Simulation summary

compound & theory & remark & segregation energy from its most stable site in bulk Au (negative if bound) [eV] \\
\hline
Cl diffusion along the Σ11 (113)[1-10] symmetric tilt grain boundary in fcc Au & RPBE & the same calculation in r2SCAN missed its lab check & -0.33 \\